DFT results

Formula, Symmetry, Functional, Result
Rh3CaSi7, "R-3c, rhombohedral", r2SCAN, Rh–Si nearest-neighbor distance 2.43 Å; Ca–Rh nearest-neighbor distance 3.07 Å
TiZnCsCl6, "C2, monoclinic", r2SCAN+U+rVV10, Ti–Cl nearest-neighbor distance 2.42 Å; Zn–Cl nearest-neighbor distance 2.43 Å; Cs–Cl nearest-neighbor distance 3.42 Å
CaBi2NiO6, P21/c, r2SCAN+U, Ni–O nearest-neighbor distance 1.88 Å; Bi–O nearest-neighbor distance 2.26 Å; Ca–O nearest-neighbor distance 2.31 Å
ScKGeBr6, "P-31c, trigonal", r2SCAN+rVV10, Sc–Br nearest-neighbor distance 2.65 Å; Ge–Br nearest-neighbor distance 2.78 Å; K–Br nearest-neighbor distance 3.21 Å